Computed values

Formula; Case; Functional; Remark; Interatomic distance between bonded O and H atoms [Å]; Interatomic distance between bonded O and Si atoms [Å]; Surface–adsorbate O–Hf bond length [Å]; H···O distance of the donated hydrogen bond [Å]
α-cristobalite SiO2(101) with 4.9 single silanols per nm²; "surface O atom (bonded to H and Si, and to Hf of the adsorbate; donating an H bond to O; level with the adsorbate-free surface's top heavy atom) beside the adsorbed product of the step O-HfCl3* + H2 → O-HfHCl2* + HCl (earlier: HfCl4 binds at O-H and loses Cl as HCl), coverage 0.61 per nm²"; r2SCAN+rVV10; the product may have lower forms; 0.98; 1.67; 2.30; 2.18